Simulation summary

When a neutral Y-on-Bi antisite in Y5Bi4Te in I4/m (30-atom cell, from the pure elements) is calculated with HSE06 hybrid DFT (remark: doubtful: it includes the strain energy of another functional's geometry), the ΔE_f is 5.33 eV.

We ran DFT (PBEsol) on tetragonal K2SCl4Br2 in I4/m and found that its minimum optical phonon frequency ω_min at the Γ point (imaginary modes negative) is 24.55 cm⁻¹, its mean electronic dielectric constant ε_∞ is 4.279, its n_∞ (orientational average) is 2.069 and its signed birefringence (n_ε − n_ω) is 0.174.

We ran HSE06 hybrid DFT on Pt2CuIn in I4/mmm and found that its average DOS within approximately ±0.2 eV of the Fermi level is 0.226 states/eV per atom and its mean carrier speed at the Fermi energy is 11.74 10⁵ m/s.

When Ge substituting for P in Rb4CdP2 in R-3m (1 in 8) is calculated with DD-RSH-CAM (remark: doubtful), the theoretical largest gap near E_F is 1.171 eV and the theoretical gap between the highest occupied and lowest unoccupied levels is 1.171 eV.

We ran HISS on an Al_Zn[0] center in orthorhombic ZnCrAlS4 in Imma (periodic cell with 28 atoms) and found that its theoretical largest gap near E_F is 2.176 eV, its theoretical gap between the highest occupied and lowest unoccupied levels is 0.000 eV, its total magnetic moment per cell is 13 μ_B and its largest on-site spin moment is 3.188 μ_B.

When a neutral F vacancy (site 2 of 2) in PdO2F2 in P-1 (30-atom cell) is calculated with HSE06 hybrid DFT, the theoretical largest gap near E_F is 1.522 eV, the theoretical gap between the highest occupied and lowest unoccupied levels is 1.522 eV, the total magnetic moment per cell is 1 μ_B and the largest on-site spin moment is 0.661 μ_B.

We ran r²SCAN+SOC on the (100) surface of AuAg4In in Cmmm (4.1 Å film) and found that its surface formation energy is 0.97 J m⁻².

When monoclinic AgSn2As3 in Cc is calculated with DFT (PBEsol), the volume is 27.3 A^3/atom.